First-principles data

According to N12-SX, Sr3CoC3N3 [P63/m] has a calculated E_g of 1.8 eV. According to PBEsol, neutral interstitial O (O_i) in Fr3IrF6 [Fm-3m] (periodic cell with 30 atoms) has a total magnetic moment per cell of 2 μB. At the vdW-DF-cx level, a Hf3C2N(10-10) slab [P-3m1] (thickness t = 11.2 Å) shows a WF of 4.0 eV. According to HSE06, a neutral native Sn interstitial (Sn_i) in ScZrSnC [P-6m2] (periodic cell with 32 atoms) has a density of electronic states g(E) within roughly 0.4 eV on either side of the Fermi level of 0.292 states/eV per atom. At the HSE06 level, CuZnAs [P-3m1] shows a calculated E_g of 0.0 eV. At the AM05 level, a (11-20) film of Co3Cu (about 7 Å thick ({110} on the underlying cubic axes), with Ag for the outermost Cu) shows a density of electronic states g(E) within roughly 0.2 eV on either side of the Fermi level of 1.030 states/eV per atom, a spin polarization near the Fermi level of -68.91 % and a largest atomic spin magnetic moment of 1.819 μB. According to PET-MAD-S 1.6 (machine-learned potential), a V3Rh2Pt(110) slab [P4/mmm] (thickness t = 5.7 Å) has a γ_surf of 2.8 J m-2. According to HSE06, a film, in (010) orientation, of PdZn5 (roughly 12 Å in thickness, outermost Zn sites occupied by Mg) has a calculated E_g of 0.0 eV. At the r2SCAN level, In2Al3Ga3P6Sb2 [Cm] shows a mean Ga–neighbor distance (4 nearest neighbors) of 2.481 Å and a mean Al–neighbor distance (4 nearest neighbors) of 2.481 Å. According to r2SCAN, Ni-site Cu (Cu_Ni) (site 2 of 2) in FeCoNiB3 [Cm] (site fraction 1/6) (remark: doubtful) has an energy of substitution of 1.2 eV. According to PET-OMAD-S (machine-learned potential), Ga3NAsSb [Cm] (remark: without LO-TO splitting) has a highest-frequency Γ mode without LO–TO splitting of 563 1/cm. At the HSE06 level, Tl substituting for Cd (site 3 of 5) in Cd5ZnS5Te [P3m1] (1 in 20) shows a calculated highest occupied to lowest unoccupied eigenvalue gap of 0.000 eV. According to PET-MAD-S 1.6 (machine-learned potential), a ScAl2(10-10) slab [P6_3/mmc] (thickness t = 9.2 Å) has a γ_surf of 1.4 J m-2. According to SCAN, Ba substituting for Rb (4-fold site) in Rb2PdO2 [Cmc21] (1 in 12) has a total magnetic moment per cell of 1 μB and a largest atomic spin magnetic moment of 0.350 μB. At the N12-SX level, a NaIBr3(100) slab [P-1] (thickness t = 11.1 Å) shows a calculated minimum vertical band gap of 2.431 eV. At the r2SCAN level, the (110) surface of Pt2Ni3Al5 [P2/m] (5.4 Å film) shows a γ_surf of 1.9 J m-2. At the rSCAN level, Ta2Mo4BC3 [Amm2] (remark: doubtful: it includes the strain energy of another functional's geometry) shows an alloy formation enthalpy from the P4/mbm parent compounds TaMo2B2 and TaMo2C2 of 27.43 meV per atom. According to PBEsol, a Nb2TiMoC4(100) slab [I-4m2] (thickness t = 6.6 Å) has a WF of 3.8 eV. At the r2SCAN+rVV10 level, Fe13CoIr2 [P4/mmm] shows a net magnetic moment μ of 2.4 Bohr magnetons per atom. According to optB86b-vdW, Sr2Ni3Pd3Sn [P1] has a density of electronic states g(E) within roughly 0.4 eV on either side of the Fermi level of 0.777 states/eV per atom. At the PBEsol level, a Ga3B2P3Sb2(11-20) slab [R3m] (thickness t = 3.8 Å) shows a conduction band minimum below the vacuum level of 4.0 eV. At the r2SCAN level, Pt6Cu8SnPb [P-1] shows a ΔH_f of -0.1 eV/atom. At the LDA level, a HfPtNiIn(110) slab [F-43m] (thickness t = 11.3 Å) shows a WF of 4.5 eV. According to r2SCAN, a neutral S antisite on the Bi site (S_Bi) in ScTl2BiS4 [P2/m] (32-atom simulation cell, with respect to the elemental phases) has an E_f of 2.8 eV. At the r2SCAN level, CoPt3Cu4 [P-1] shows a V/N of 13 A^3/atom. At the r2SCAN level, a film, in (100) orientation, of Zr4N5 (roughly 11 Å in thickness, outermost N sites occupied by O) shows a WF of 1.6 eV. According to r2SCAN, a W2Rh3Zn(110) slab [P4/mmm] (thickness t = 3.9 Å) has an average nearest-neighbor distance of 2.561 Å, a film thickness (nucleus to nucleus) of 2.145 Å and a shortest interatomic distance d_min of 2.535 Å. At the HSE06 level, a ZrGe(010) slab [Cmcm] (thickness t = 20.1 Å) shows a density of electronic states g(E) within roughly 0.2 eV on either side of the Fermi level of 0.418 states/eV per atom. At the r2SCAN+rVV10 level, a TiVInC(11-20) slab [P6_3mc] (thickness t = 4.6 Å) shows a density of electronic states g(E) within roughly 0.2 eV on either side of the Fermi level of 0.450 states/eV per atom. According to HSE06, LaO [I-43m] has a density of electronic states g(E) within roughly 0.2 eV on either side of the Fermi level of 0.509 states/eV per atom. At the HSE12 level, a Ba2PoMnO6(110) slab [Fm-3m] (thickness t = 5.8 Å) (remark: not the ground state) shows a net magnetic moment μ of 0.3 Bohr magnetons per atom. At the r2SCAN level, Sr substituting for K in KNaRu2O6 [C2/c] (1 in 4) (remark: not the ground state) shows an energy of substitution of -2.3 eV.